Calculated properties

[GGA-PBE] Co3CdO4 [P-4m2, #115] (remark: not the ground state): largest spin moment on one atom = 2.491 μB
[GGA-PBEsol] Ni4FeLa [P-6m2, #187]: lattice constant a = 4.968 Å, lattice constant c = 3.920 Å, density = 8.511 g/cm³, mean distance to the nearest neighbour = 2.501 Å, shortest distance from Ni to its first shell of neighbours = 2.427 Å, longest distance from Ni to its first shell of neighbours = 2.490 Å
[HSE06@PBE] chalcopyrite cadmium silicon diarsenide [I-42d, #122]: calculated band gap = 1.28 eV [experiment: band gap 1.55 eV (chalcopyrite, 298 K, direct)]
[GGA-PBEsol] ordered W0.75Mo0.25O3 [P4, #75], biaxially strained by -3.6% in the (100) plane: lattice constant c = 7.599 Å, density = 6.839 g/cm³, mean distance to the nearest neighbour = 1.827 Å, shortest distance from W to its first shell of neighbours = 1.761 Å, longest distance from W to its first shell of neighbours = 1.911 Å, strain normal to the (100) plane = 1.318 %
[B3PW91] ordered Hg0.5Cd0.5S0.75Se0.25 [P3m1, #156], biaxially strained by -1.5% in the (11-20) plane: calculated band gap = 0.84 eV
[SevenNet-l3i5 (machine-learned potential)] ordered Hf0.4Zr0.4Ti0.2S2 [R-3m, #166] (remark: without LO-TO splitting): highest zone-center phonon = 364 cm-1
[GGA-PBEsol] NbW [Cmmm], -1.5% uniaxial strain along [010]: density of states within about 0.2 eV of the Fermi level = 0.601 states/eV per atom, mean Fermi velocity = 7.755 10⁵ m/s, energy relative to the unstrained cell = 2.658 meV/atom, uniaxial stress, positive in tension = -3.299 GPa
[PET-OMat-S (machine-learned potential)] GaInO3 [R-3, #148], -4.5% [11-20] uniaxial strain, lateral dimensions fixed: energy relative to the unstrained cell = 22.96 meV/atom, uniaxial stress, positive in tension = -14.44 GPa
[r²SCAN] LiAlBr4 [Cmmm]: calculated band gap = 3.05 eV
[HSE] ordered Sn0.5Si0.5O2 [C222_1, #20]: calculated band gap = 4.85 eV
[vdW-DF-cx] ordered Cd2P3I0.5Cl0.5 [C2, #5]: electron effective mass = 0.31 m_e
[PBE+U] Al3Cd6Eu2 [R-3c, #167]: lattice constant a = 8.993 Å, lattice constant c = 22.68 Å